DFT results

r2SCAN predicts that Ba₂N₃Ta in C2/c, monoclinic has a calculated density of 6.79 g/cm3, a formation energy ΔE_cp relative to the most competing phases of -256 meV per atom and a cohesive energy of the solid of 5.72 eV atom⁻¹.
r2SCAN+rVV10 gives v(Te)⁰ in Cs₂Te in Fm-3m, cubic a change in total supercell magnetisation on introducing a vacancy of 0.00 Bohr magnetons.
r2SCAN predicts that the (10-10) face of MAX-phase GaNV₂ (remark: on (10−10), next to V) has an activation barrier E_a for H₂(ads) dissociation calculated with the r2SCAN functional of 0.40 eV, a dissociative adsorption barrier of gas-phase H₂ (r2SCAN) of 0.084 eV and an E_TS for H₂ dissociation in r2SCAN of 0.08 eV.
r2SCAN+rVV10 gives Ga2S3 in R-3m an interlayer sliding barrier of 2.21 meV/Å^2.